DFT (r2SCAN) gives an O atom (bonded to 3 Ga; 2.66 Å from the defect) at an O vacancy holding two H (charge +2; as one H on metal and a hydroxyl; the missing O was bonded to 3 Ga; nearest metals Ga at 1.8 Å, Ga at 1.9 Å, Ga at 2.3 Å, Ga at 3.0 Å and Ga at 3.7 Å) in amorphous Ga2O3 (remark: not checked against measurements; a learned potential made the glass; without the cell's charged background, about 0.2 eV higher per unit of positive charge; with the core hole its sign may differ) an initial-state oxygen 1s core-electron binding energy minus its mean value in the film without defects of 0.52 eV and an initial-state O 1s core-level shift (CLS) from the same atom's binding energy in the pristine structure of 0.47 eV.
harmonic transition-state theory on optB88-vdW//rev-vdW-DF2 predicts that the reaction Ta(NH3)(Cp)* → Ta(Cp)* + NH3* on N-terminated ε-TaN(10-11) (remark: the same calculation in rev-vdW-DF2 missed its lab check on barriers; the barrier may be far too high, as the path may not begin at the reactant's lowest pose) has a base-10 logarithm of the forward reaction rate constant in s⁻¹ at 200 °C of 7.2, a base-10 logarithm of the forward reaction rate constant in s⁻¹ at 300 °C of 8.5, a base-10 logarithm of the forward reaction rate constant in s⁻¹ at 400 °C of 9.5 and a common logarithm of the rate constant of the back reaction in s⁻¹ per site, at 300 °C and unit coverages of 1.1.